First-principles data

With DFT-PBEsol, we obtain for Ag3CuAl2 in Pm a mean radius of the first coordination shell around the silver site of 2.828 Å.
With DFT-PBEsol, we obtain for AlAg$_{3}$Sr$_{2}$ in Cm a mean radius of the first coordination shell around the silver site of 3.099 Å.